{"formula": "Ti6NiBi2", "sg": "P31m", "xc": "MGGAC", "density of states within about 0.4 eV of the Fermi energy [states/eV per atom]": 0.877}
{"formula": "Cs2NaTiF6", "sg": "Fm-3m, #225", "case": "neutral native Ti interstitial (Ti_i), 30-atom cell, chemical potentials of the pure elements", "xc": "HSE06", "remark": "doubtful: it includes the strain energy of another functional's geometry", "formation energy [eV]": 5.07}
{"formula": "VW2", "sg": "I4/mmm, #139", "case": "(001)-oriented surface, slab thickness = 13.9 Å", "xc": "r2SCAN", "surface energy [J/m2]": 4.53}
{"formula": "ScCo2Al", "sg": "Pm-3m, #221", "xc": "PBEsol", "density of states within about 0.4 eV of the Fermi energy [states/eV per atom]": 0.477, "Hill-averaged shear modulus G_H [GPa]": 84.60, "Hill-averaged Young's modulus [GPa]": 215.3, "stiffness matrix element C11 [GPa]": 255.1, "stiffness matrix element C12 [GPa]": 109.1, "stiffness matrix element C44 [GPa]": 93.38}